Calculated properties

| Crystal | Space group | System | Method | Remark | Result |
|---|---|---|---|---|---|
| clean rutile GeO₂ (110) surface | - | ordered monolayer of the thiol C8H18S (R-SH → RS* + H*, R = octyl, H* on a surface anion), 4.2 molecules per nm², 3 per cell | optB88-vdW on rev-vdW-DF2 geometries | not checked against measurements; sensitive to the slab's thickness; not every molecule is bonded to the surface; protons moved, so the layer isn't quite the equation's product | reaction energy per molecule (from the uncoated surface and the gas, negative if favourable) -2.03 eV |
| Si(111), with one Br on each top Si atom | - | etch step F(g) → F (on the site's own Si), with none of the surface's bonds parted (the first reaction of F• near the Si-Si back bond of (*Si)3SiBr), 1.15 nm² cell | r²SCAN+rVV10 | its electronic state is in doubt | zero-point correction to the reaction energy (from the separated reactants to the product) 0.05 eV |
| homogeneous gas reaction in which Nb(CH₃)F₄ and Al(CH₃)₃ swap ligands to yield Nb(CH₃)₂F₃ and Al(CH₃)₂F | - | - | ωB97M-V//ωB97X-D3(BJ) | not checked against measurements | reaction enthalpy at 298 K -31.9 kJ/mol; Gibbs energy of reaction at 100 °C and 1 bar -33.9 kJ/mol; Gibbs energy of reaction at 200 °C and 1 bar -35.0 kJ/mol; Gibbs energy of reaction at 300 °C and 1 bar -36.2 kJ/mol; Gibbs energy of reaction at 400 °C and 1 bar -37.4 kJ/mol |
| pristine (0001) facet of α-phase Al₂O₃ | - | surface Al atom (bonded to 3 O, and to Si of the adsorbate; 0.5 Å above the adsorbate-free surface's top heavy atom) beside intact adsorbed SiH2, coverage 0.73 per nm² | PBEsol ΔSCF on r²SCAN+rVV10 geometries | its lab check passed, but had no case like this; its calibration, in a metal, may not carry over; at best metastable, as a reacted form is lower | core-level Al 2p3/2 binding energy (from the vacuum level of the adsorbate-free surface, calibrated to one measured line) 78.20 eV |
| α-quartz SiO₂(0001) with 9.7 geminal silanols per nm², F-substituted at 6.3 OH sites per nm² | - | one impact of a neutral 50 eV Ar atom, incident along the normal, aimed at a point 0.1 Å from the highest Si atom, on a line that passes 1.10 Å from F 0.1 Å above the top and 1.50 Å from O 0.4 Å below the top, slab at 0 K, depths below the host's highest atom, negative above it | r²SCAN molecular dynamics | one trajectory, not a mean | distance from the projectile to its nearest atom (at 27.9 fs) 1.71 Å; distance from the projectile to its nearest atom (at 47 fs) 1.94 Å; distance from the projectile to its nearest atom (at 68 fs) 2.40 Å; distance from the projectile to its nearest atom (at 92 fs) 2.45 Å; distance from the projectile to its nearest atom (at 141.5 fs) 2.91 Å; distance from the projectile to its nearest atom (at 165.5 fs) 3.37 Å |
| a-HfO₂ with F coverage of 6.7 nm⁻² | - | surface F atom (bonded to Hf; accepting an H bond from O; 0.7 Å below the adsorbate-free surface's top heavy atom; one of 2 alike) beside intact adsorbed HCOOH, coverage 0.84 per nm² | HSE06 ΔSCF on r²SCAN+rVV10 geometries | its lab check passed, but had no case like this; one small patch, and a learned potential made the glass; the surface is metastable, as it has a lower form; at best metastable, as a reacted form is lower; a bond of the surface opens | core-level F 1s binding energy (from the vacuum level of the adsorbate-free surface, calibrated to one measured line) 690.33 eV |
| SiH₃Cl on the Ni-terminated (100) surface of δ-Ni₂Si (axes b < a < c) bearing 5.7 CO species per nm² | - | 1.05 nm² cell | rev-vdW-DF2 | this method missed its lab check on clean surfaces; the layer rearranges into a higher form than its reference, and a lower one may exist; it may split as it lands | adsorption energy (negative if bound) -1.38 eV; change in adsorption energy from the clean surface (positive if weaker) 0.46 eV |
| gas-phase dissociative electron attachment e⁻ + SeMe(NEt2) → SeMe⁻ + NEt2 | - | - | CCSD(T)//ωB97X-D3(BJ) | not checked against measurements | thermochemical threshold energy at 0 K 0.34 eV |
| Ag | Fm3̄m | interstitial carbon atom at the 1/2⟨110⟩ edge dislocation, Burgers vector 1/2⟨110⟩, line along ⟨112⟩, glide plane (111), one defect per 9.9 Å of line | DFT (PBEsol) | the same calculation in r2SCAN missed its lab check | binding energy to the dislocation (positive if they attract) 0.29 eV |
| NH₂/NH-terminated β-Si₃N₄(101̄0) (4.5 NH₂/nm², 4.5 NH/nm²) | - | etch step (*N)SiF3 + HF(g) + NH3(g) → *NH + NH3(g) + SiF4(g) (HF breaking the last Si-N back bond, with NH3 as the proton's relay; once the site has reacted with 2 HF; the site also has a dative bond to *NH2), 1.32 nm² cell | RPBE//r²SCAN+rVV10 | not checked against measurements | co-adsorption energy of both molecules before reaction (negative if bound) -0.76 eV; reaction energy (from the separated reactants to the separated products) -1.07 eV; reaction energy (from the separated reactants to the adsorbed products, before desorption) -1.44 eV; desorption energy of both gaseous products 0.37 eV |
| NbN | P6̄m2 | Cᵢ center, C takes a site of N and pushes that atom out, under 1 bar each of CH4 and H2, if no compound forms | r2SCAN meta-GGA | not checked against measurements | log10 of the solubility in C atoms per host atom (100 °C) -77.7; log10 of the solubility in C atoms per host atom (400 °C) -40.6; log10 of the solubility in C atoms per host atom (800 °C) -23.2 |
| Ga-Zn-O in the amorphous phase (Ga:Zn at. ratio 2:1) | - | O atom (bonded to 2 Ga and 1 Zn; to 2 Ga and 2 Zn without the defect; 2.45 Å from the defect) at an O vacancy holding two H (charge +2; as one H on metal and a hydroxyl; the missing O was bonded to 2 Ga and 2 Zn; nearest metals Ga at 1.7 Å, Ga at 2.3 Å, Zn at 2.4 Å, Zn at 2.5 Å and Ga at 3.5 Å) | r2SCAN meta-GGA | such values missed their lab check; a learned potential made the glass | quadrupole coupling C_Q of ¹⁷O 5.29 MHz; field-gradient asymmetry η 0.60 |
| (benzene)(1,3-cyclohexadiene)ruthenium adsorbed on bare θ-TaN(0001), ending in Ta | - | coverage 1.12 per nm², intact | r²SCAN+rVV10 | the program warned about an electronic state; partly dissociated, with a bond stretched by over 18%; the surface is metastable, as it has a lower form | deformation energy of the surface 0.42 eV; deformation energy of the adsorbate 11.18 eV; interaction energy of the deformed adsorbate and surface -17.96 eV |
| the reaction CH2CCHCCH2* → CH2CCCCH2* + H* on Sc/Si-terminated ScSi(010) (axes c < a < b) | - | - | RPBE//rev-vdW-DF2 | not checked against measurements | reaction energy (each species adsorbed separately) -0.12 eV |
| In-Ga-O in the amorphous phase (In:Ga at. ratio 1:2) | - | O atom (neighbours Ga at 1.90 Å (which has 3 O), Ga at 1.91 Å (5 O), In at 2.14 Å (6 O); 2.98 Å from the defect) at an O vacancy holding one H (charge -1; as H on metal; the missing O was bonded to 3 Ga; nearest metals Ga at 1.9 Å, Ga at 2.2 Å, Ga at 2.5 Å, Ga at 2.5 Å and Ga at 2.9 Å) | LAK ΔSCF on r²SCAN geometries | not checked against measurements; a learned potential made the glass; metals trap two of the electrons, and in HSE06 such forms are almost never as stable as charge +1; includes a lasting rearrangement of the glass; without the cell's charged background, about 0.2 eV higher per unit of positive charge | core-level O 1s binding-energy shift (relative to its element's mean in the defect-free film) -0.42 eV |
| zincblende SiC | - | Co_Si center, neutral, 1 unpaired electron | r²SCAN + T-matrix and Boltzmann transport | this method missed its lab check; leaves out scattering by the defect's spin or reorientation; rough, as it's largely extrapolated to long waves; rough, as its spin state depends on the k-points; rough, as a distortion around the defect is nearly unstable | lattice thermal conductivity at 300 K (1e21 defects/cm³) 16.5 W/(m K) |